Simulation summary

Within PBEsol, ordered Ru2Si1.5Ge1.5 in C222, No. 21 (remark: doubtful: the gap is so narrow that the bands may be inverted) is found to have a m_e* of 1.60 m0.
The (100) surface plane of AmOCl in P4/nmm, No. 129 (5.9 Å slab) was studied in HSEsol, where its net magnetization equals 2.00 μB per atom.
Within HSE06, Cu8Li5Zn in C2/m (remark: doubtful: it includes the strain energy of another functional's geometry) is found to have a formation enthalpy of -0.04 eV/atom.
The (10-10) surface plane of PdPtSb2 in P-3m1, No. 164 (10.7 Å slab) was studied in r2SCAN+SOC (remark: doubtful: it includes the strain energy of another functional's geometry), where its E_surf equals 0.70 J/m2.
Within PBEsol, a Co substitutional on Cr (Co_Cr) in TaCrB4 in P6/mmm, No. 191 (substitution level 1/4) is found to have an a-axis length of 3.050 Å, a unit-cell edge length c of 6.152 Å, a ⟨d_NN⟩ (dopant site, 12-fold coordination) of 2.272 Å and a change in cell volume per atom of -0.138 %.
A Bi substitutional on Zn (Bi_Zn) in ordered Hg0.75Zn0.25S0.5Se0.5 in Cmm2, No. 35 (substitution level 1/4) was studied in r2SCAN+D3(BJ)-ATM+SOC (remark: doubtful: it includes the strain energy of another functional's geometry), where its energy of substitution equals 2.44 eV.
Within HLE17, Pd substituting for Mg in MgO2 in Pa-3 (1 in 16) is found to have a total spin magnetic moment of the cell of 1.99 Bohr magnetons and a max. atomic spin moment m_s of 1.238 Bohr magnetons.
The (11-20) surface of MnFe2Ni in P-6m2 (7.3 Å film) was studied in PBEsol (remark: doubtful), where its net magnetization equals 0.98 μB per atom.
Within r2SCAN, the (100) surface plane of NbW3Mo6 in P21/m, No. 11 (14.9 Å slab) is found to have an E_surf of 3.36 J/m2.
AuSn3Sb in P1, No. 1 was studied in r2SCAN, where its density of states within about 0.4 eV of the Fermi energy equals 0.424 states/eV per atom.
Co2Pt3Mn4 in C2/m, No. 12 was studied in TM, where its calculated band gap equals 0.00 eV.
Within HSE06, Mn2Fe2Co in I4/mmm, No. 139 is found to have a density of states within about 0.4 eV of the Fermi energy of 0.371 states/eV per atom, a spin polarization P close to the Fermi level of -37.90 % and a max. atomic spin moment m_s of 3.654 Bohr magnetons.
A Pb substitutional on Ir (Pb_Ir) in NbIr3 in Pm-3m, No. 221 (substitution level 1/24) was studied in HSE06, where its energy of substitution equals 3.21 eV.
Within optPBE-vdW, the (10-11) surface plane of PtPd2Te6 in R-3, No. 148 (11.3 Å slab) is found to have a calculated band gap of 0.00 eV.
Ti3AlC in R-3m, No. 166 was studied in mBEEF, where its density of states within about 0.4 eV of the Fermi energy equals 0.661 states/eV per atom.
Within TASK, the (100) surface plane of YAgS2 in C2, No. 5 (13.3 Å slab) is found to have an E_vac − E_VBM of 6.22 eV.
Within PBEsol+SOC, ZrCr3Mo3P4 in P-6m2, No. 187 is found to have a density of states within about 0.4 eV of the Fermi energy of 0.898 states/eV per atom, a max. atomic spin moment m_s of 0.487 Bohr magnetons and a maximum magnitude of the site-projected orbital moment of 0.002 Bohr magnetons.
Within r2SCAN, the (11-20) surface plane of rock salt SnTe in Fm-3m, No. 225 (4.4 Å slab) (remark: doubtful: it includes the strain energy of another functional's geometry) is found to have an E_surf of 0.17 J/m2.
Within PET-OMat-S (machine-learned potential), Ti2VSn in P4/mmm, No. 123 is found to have a formation enthalpy of -0.22 eV/atom.
ZnAg2SiS4 in Fmm2, No. 42 was studied in PBEsol, where its median optical transition energy equals 5.534 eV.
Within PET-OMat-S (machine-learned potential), an Al substitutional on Ge (Al_Ge) in chalcopyrite CdGeAs2 (substitution level 1/10) is found to have an energy of substitution of -0.76 eV.
The (010) surface plane of Zr2Ti3Ge4 in P21/c, No. 14 (10.3 Å slab) was studied in HSEsol, where its work function equals 3.32 eV.
Within r2SCAN+rVV10, a Li substitutional on Pd (Li_Pd) in ordered TiPdNiIn0.5Al0.5 in P-4m2, No. 115 (substitution level 1/8) is found to have an energy of substitution of 1.06 eV.
Within r2SCAN, Pd4Ag2Hg in Immm is found to have a cell volume per atom of 16.3 Å^3/atom.